Calculated properties

RPBE//r2SCAN+rVV10 predicts that the removal of one surface atom as Si(g) on initially unpassivated 4H-SiC(112̄0) with 3.7 nm⁻² adsorbed S (1.07 nm² cell) (remark: not checked against measurements; an upper bound) has an energy of removal at the most favourable site found, using surface ligands where any are needed of 7.46 eV.
r2SCAN+rVV10 gives the removal of one surface atom as SiI4(g) on Si(110) with top-site H termination (one H per top Si atom) and 7.2 I per nm² substituted for H (1.25 nm² cell) (remark: not checked against measurements; a rebuilt layer, which a real surface needn't reach; an upper bound) an energy of removal at the most favourable site found, using surface ligands where any are needed of 5.11 eV.